First-principles data

* SrI2 (strontium iodide) (space group Pca2_1, orthorhombic): r²SCAN+rVV10 calculated band gap 4.44 eV
* Ba5F4N2 (space group P3m1, trigonal): HSE06 hybrid DFT calculated band gap 1.68 eV
* B2Fe3Ta (space group P6/mmm, hexagonal), non-spin-polarized: r2SCAN meta-GGA calculated band gap 0.00 eV
* BiS6Y3 (space group P2_1/m, monoclinic): HSE06 hybrid DFT calculated band gap 2.73 eV
* AgInF4 (space group P21/c): HSE06 hybrid DFT calculated band gap 2.66 eV
* BaMgSiS4 (space group I-4): HSE06 hybrid DFT calculated band gap 3.96 eV
* F3RbSn (space group P31c, trigonal): HSE06 hybrid DFT calculated band gap 5.22 eV
* Ca4Ge3Na (space group I4/mcm, tetragonal): r2SCAN meta-GGA calculated band gap 0.00 eV
* CdSiP2 (cadmium silicon phosphide) (space group I-42d, tetragonal): r²SCANh calculated band gap 2.07 eV; vs expt.: band gap = 2.2 eV (chalcopyrite, 0 K)
* Co2Ga5Mn (space group P4_2/m, tetragonal): r2SCAN meta-GGA calculated band gap 0.00 eV
* CrFe3Li4O8 (space group C2/m, monoclinic): r²SCAN+U calculated band gap 1.92 eV
* Be3Ni2Si (space group P-3m1, trigonal): DFT (PBE) calculated band gap 0.00 eV
* BiGaO6Sr2 (space group I4/m, tetragonal): r2SCAN meta-GGA calculated band gap 1.00 eV
* CuRb2Se4Ta (space group F222, orthorhombic): r²SCAN+rVV10 calculated band gap 1.96 eV
* KSc(C2O4)2·2H2O (space group P6_222, hexagonal): HSE06 hybrid DFT calculated band gap 5.14 eV
* B2F7Na (space group C2, monoclinic): DFT (PBE) calculated band gap 8.03 eV
* CoF6Fe (space group P2/c, monoclinic): r²SCAN+U calculated band gap 2.50 eV
* K2MoCl4 (space group P4/mmm): HSE06 hybrid DFT calculated band gap 3.33 eV
* Br2ClCs4F (space group I4/mmm, tetragonal): r²SCAN+rVV10 calculated band gap 5.24 eV
* Al2Te6Zn3 (space group Cm, monoclinic): HSEsol calculated band gap 2.38 eV
* CsRbZrI6 (space group F-43m): HSE06 hybrid DFT calculated band gap 2.57 eV
* Li2CoH7 (space group Imm2): r2SCAN meta-GGA calculated band gap 3.04 eV
* SrTiF6 (strontium hexafluorotitanate) (space group R-3, rhombohedral): r2SCAN meta-GGA calculated band gap 5.57 eV
* Tl3ScF6 (space group Cc): DD-r²SCANH with spin-orbit coupling calculated band gap 5.81 eV